First-principles data

Task: estimate the PBEsol result for ordered Ga0.5Al0.5P (space group Cm, no. 8).
Answer: ρ 3.246 g/cm3, average nearest-neighbour interatomic distance 2.358 Å, unit cell dimension a 14.31 Å, b-axis lattice constant 3.848 Å, length of lattice vector c 9.192 Å and lattice angle β of the conventional cell 105.8 degrees